Simulation summary

Crystal, Case, Functional, Remark, Dissociation energy at 0 K [eV]
WH2F3⁻(g) → WHF3(g) + H⁻(g), -, ωB97M-V//ωB97X-D3(BJ), not checked against measurements; a ground state's spin is unsure; spin-contaminated, 3.58
gas-phase dissociation HfCl3(OMe)⁺ → HfCl2(OMe) + Cl⁺, -, ωB97M-V//ωB97X-D3(BJ), not checked against measurements, 7.68
the gas-phase dissociation BMe3(NH3)⁺ → BMe3⁺ + NH3, -, ωB97M-V//ωB97X-D3(BJ), not checked against measurements, 1.86
gas-phase dissociation Hguan⁺ → (CH3)2CHNHC(N(CH3)2)NC(CH3)2⁺ + H, "parent molecule: N,N'-diisopropyl-N'',N''-dimethylguanidine", ωB97M-V//ωB97X-D3(BJ), not checked against measurements, 0.80
the gas-phase dissociation Si(iPr)Cl3⁻ → Si(iPr)Cl2 + Cl⁻, -, ωB97M-V//ωB97X-D3(BJ), not checked against measurements, 1.55
CH3CF2⁻(g) → CH3CF(g) + F⁻(g), "parent molecule: 1,1-difluoroethyl radical", ωB97M-V//ωB97X-D3(BJ), not checked against measurements, 2.00
reaction IF5⁺(g) → IF4(g) + F⁺(g), -, ωB97M-V//ωB97X-D3(BJ), not checked against measurements, 8.57
gas-phase dissociation MoMe(CO)⁺ → Mo(CO) + CH3⁺, -, ωB97M-V//ωB97X-D3(BJ), not checked against measurements, 5.66
gas-phase dissociation SnMeI⁻ → SnMe + I⁻, -, ωB97M-V//ωB97X-D3(BJ), not checked against measurements, 1.17
the gas-phase dissociation PO2I⁻ → PO2⁻ + I, -, ωB97M-V//ωB97X-D3(BJ), not checked against measurements, 1.04
the gas-phase dissociation CHF2OCH3⁺ → CHF2O⁺ (rearranged) + CH3, parent molecule: difluoromethyl methyl ether, ωB97M-V//ωB97X-D3(BJ), not checked against measurements, 0.24
unimolecular decomposition of isolated Co(NO)⁺ to NO and Co⁺, -, ωB97M-V//ωB97X-D3(BJ), not checked against measurements; the double hybrid and the other functionals disagree; spin-contaminated, 1.41
unimolecular decomposition of isolated V(NH2)⁺ to NH2 and V⁺, -, ωB97M-V//ωB97X-D3(BJ), not checked against measurements, 3.47
the gas-phase dissociation BMe3(NCMe)⁺ → BMe2(NCMe)⁺ + CH3, NCMe: acetonitrile, ωB97M-V//ωB97X-D3(BJ), not checked against measurements, 0.21
the gas-phase dissociation SnCl3⁺ → SnCl2 + Cl⁺, -, ωB97M-V//ωB97X-D3(BJ), not checked against measurements, 6.16
gas-phase dissociation Zn(EtCp)⁻ (in loosely held pieces) → Zn + EtCp⁻, -, ωB97M-V//ωB97X-D3(BJ), not checked against measurements, 0.70